DFT results

According to r²SCAN+rVV10, with independent particles, Hf₂Sb₃Te [Cm, #8] has a film k at 248 nm of 2.83 and a film RI at 248 nm of 2.33.

According to r²SCAN, with independent particles, L10 TiAl has a film k at 248 nm of 2.01 and a film RI at 248 nm of 2.51.

At the r²SCAN, with independent particles level, MgGa₅O₈ [F4̄3m, #216] shows a film k at 248 nm of 0.03 and a film RI at 248 nm of 1.99.

According to r²SCAN with the gap of HSE06, with independent particles, SrFeIrO6 [P312] has a film k at 248 nm of 0.91 and a film RI at 248 nm of 1.73.

At the r²SCAN, with independent particles level, Fe₈Ir [I4/mmm, #139] shows a film k at 248 nm of 2.56 and a film RI at 248 nm of 1.32.

At the r²SCAN, with independent particles level, Fe₆CoGe [R3̄m, #166] shows a film k at 248 nm of 2.19 and a film RI at 248 nm of 1.45.

At the r²SCAN, with independent particles level, FeCo₆ [C2/m, #12] shows a film k at 248 nm of 2.41 and a film RI at 248 nm of 0.98.

At the r²SCAN, with independent particles level, LaTl₂In [P4/mmm, #123] shows a film k at 248 nm of 2.41 and a film RI at 248 nm of 1.23.

At the r²SCAN with the gap of HSE06, with independent particles level, Rb₂NiAuO₄ [Amm2, #38] shows a film k at 248 nm of 0.22 and a film RI at 248 nm of 2.11.

According to r²SCAN, with independent particles, Mg7Pd2Ga2 [C2/m] has a film k at 248 nm of 2.20 and a film RI at 248 nm of 0.77.

At the r²SCAN+rVV10 with the gap of HSE06, with independent particles level, Ba₅Cd₂Sb₄O₂ [C2/m, #12] shows a film k at 248 nm of 2.26 and a film RI at 248 nm of 1.79.

According to r²SCAN, with independent particles, Ni₄SnAs₃ [Imm2, #44] has a film k at 248 nm of 2.67 and a film RI at 248 nm of 1.85.